First-principles data

According to r²SCAN, trigonal Ga3AlAs2Sb2 (#156) has a lowest zone-centre optic mode frequency (negative when imaginary) of 40.27 cm-1.

At the LAK level, orthorhombic Re5Ga (#65) ((100) biaxial strain, ε = +3%) shows a calculated band gap Eg of 0.00 eV.

According to PET-OMAD-S (machine-learned potential), ScInTe2 (R-3m) has a Voigt–Reuss–Hill shear modulus of 23.52 GPa, a VRH Young's modulus of 57.76 GPa, an elastic constant C11 of 64.45 GPa, an elastic constant C12 of 16.60 GPa, an elastic constant C13 of 24.86 GPa and an elastic constant C33 of 56.77 GPa.

According to PET-MAD-S 1.6 (machine-learned potential), trigonal LiAlS2 (#164) has an incompressibility of 66 GPa.